Within PET-MAD-S 1.6 (machine-learned potential), scandium aluminum silicide (ScAl2Si) in Cmcm (remark: without LO-TO splitting) is found to have a highest zone-center phonon frequency of 368 cm⁻¹.
Within HSE06, TiW2CN2 in P3m1 is found to have an elastic constant C44 of 223.0 GPa, a Poisson's ratio (Hill average) of 0.215, a longitudinal speed of sound in a polycrystal of 7.449 km/s, a transverse speed of sound in a polycrystal of 4.490 km/s and an elastic Debye temperature of 685.7 K.
In experiments on unstrained TiO2 (anatase, I41/amd), the smallest direct gap is 3.5 eV. anatase TiO2 in I41/amd (+0.75% uniaxial strain along [100]) was studied in HSE06, where its calculated smallest direct gap equals 3.961 eV.
Within PBEsol, ZnIn2Se4 in P-42m (+2% biaxial strain in the (001) plane, other dimensions held) is found to have an energy relative to the unstrained cell of 5.349 meV/atom and a mean in-plane stress, positive in tension of 1.548 GPa.
La2Cu2SbP in P-6m2 was studied in PET-OMat-S (machine-learned potential), where its bulk modulus equals 82 GPa.
Y2Ni4Ge2SbAs in Amm2 was studied in PBEsol, where its formation energy equals -0.7 eV per atom.
Within PBEsol, magnesium hafnium oxide (MgHf2O5) in Cmcm is found to have a bulk modulus of 156 GPa.
manganese cobalt germanide (Mn2CoGe) in F-43m (biaxial ε_∥ = -1%, (001) plane) was studied in r²SCAN (remark: doubtful: the run may have ended in a false, metastable or unconverged electronic or spin state), where its density equals 7.612 g/cm³, its mean distance to the nearest neighbour equals 2.577 Å and its strain normal to the (001) plane equals 2.000 %.
SrCaAl2Si2O8F2 in C2 was studied in PBEsol, where its volume equals 11 Å³ per atom.
intermetallic WNi2 in Immm was studied in r²SCAN, where its transverse speed of sound in a polycrystal equals 2.831 km/s and its elastic Debye temperature equals 410.8 K.
Within PET-OMat-S+D3(BJ) (machine-learned potential), magnesium cadmium zinc sulfide (Mg2CdZnS4) in P-42m is found to have a formation energy of -1.1 eV per atom.
Within GFN1-xTB (tight binding), Ga4As3P in Amm2 is found to have a volume of 25 Å³ per atom.